DFT results

Compound & Symmetry & System & Theory & Remark & Result \\
\hline
Ru$_{7}$B$_{3}$ & No. 186 & temperature: 1600 & PET-MAD, by classical dynamics & - & mean linear thermal expansion coefficient from 300 to 1600 K by molecular dynamics with a universal interatomic potential 9.5 ×10⁻⁶ K⁻¹ \\
Cu$_{2}$FeSiSe$_{4}$ & No. 121 & - & r2SCAN & - & K$_{0}$ 72 GPa \\
Ag$_{2}$CdSnSe$_{2}$S$_{2}$ & No. 5 & H$_{i}$ & r2SCAN+rVV10, against HSE06's band edges & - & acceptor level above the VBM 1.01 eV; E$_{f}$(H_i⁺, E$_{F}$ = E$_{VBM}$) 0.52 eV \\
Ti$_{2}$Si(111) & No. 140 & - & r2SCAN & - & electron work function 3.9 eV \\
TiTe$_{4}$ & No. 124 & - & r2SCAN & - & shear modulus of elasticity 22 GPa; modulus of elasticity 54 GPa \\
Ra4CaHf5O15 & R-3m & - & r2SCAN & - & shear modulus of elasticity 103 GPa; modulus of elasticity 258 GPa \\
Ce4AsS3 & I4/mmm & - & PBEsol & - & volumetric mass density 6.64 g/cm³; ΔE vs. competing phases 7 meV per atom; DOS at the Fermi level 1.88 per eV per atom \\
CuTa$_{2}$Te$_{4}$ & No. 11 & - & PBEsol & - & atomic volume 23 Å³/atom \\
CaNd$_{5}$Mg$_{3}$ & No. 193 & - & r2SCAN & 4f moments left out & total magnetic moment per atom 0.0 μ_B/atom \\
Hf$_{4}$N$_{3}$(10$\bar{1}$1) & No. 160 & - & r2SCAN & - & r2SCAN energy change on adsorption of H$_{2}$O without dissociation -0.90 eV \\
Zr$_{2}$Ni$_{3}$Ga$_{5}$(132) & No. 36 & non-spin-polarized & r2SCAN & - & surface energy γ 1.6 J/m2 \\
Mo$_{2}$SbS$_{2}$ & No. 11 & - & r2SCAN & - & shear modulus of elasticity 54 GPa; modulus of elasticity 133 GPa \\